Calculated properties

At the EAM (force field) level, Co₃PtNi₃ in R3m, rhombohedral (-1% uniaxial strain along [0001]) shows a V/N of 11.5 A^3/atom.
At the PBE0@PBE level, CdPO₃ in R3, rhombohedral (-1.2% uniaxial strain along [0001]) shows a calculated E_g^dir of 3.351 eV.
According to DFT (PBE), Pd₃Ga₂AlI₂ in I4̄m2, tetragonal has a near-Fermi-level density of states (DOS, window half-width ≈ 0.2 eV) of 0.299 states/eV per atom.
According to DFT (PBE), MgCdSTe in R3m, rhombohedral (+1% biaxial strain in the (11-20) plane) (remark: doubtful) has a static dielectric constant κ of 9.9.